With transition-state theory on optB88-vdW//r²SCAN+rVV10, we obtain for the reaction O-H* + ZrCp(NMe2)3 → O-Zr(NMe2)3* + CpH (ZrCp(NMe2)3 = (cyclopentadienyl)tris(dimethylamido)zirconium) on amorphous SiO2 film surface with an areal OH density of 4.1/nm² (at a gas pressure of 10 Pa, in a 1.45 nm² simulation cell) (remark: r2SCAN+rVV10 missed its lab check on sticking probabilities; a lower path may exist; includes a surface proton's move; one patch of a glass that a learned potential made; the saddle may be that of another motion; the slab has a lower form; with estimated vibrations) a log10(r_net / s⁻¹) per site at 150 °C, competing reactions neglected of -5.2, a log10(r_net / s⁻¹) per site at 250 °C, competing reactions neglected of -5.4, a log10(r_net / s⁻¹) per site at 350 °C, competing reactions neglected of -5.6 and a log10(r_net / s⁻¹) per site at 450 °C, competing reactions neglected of -5.8.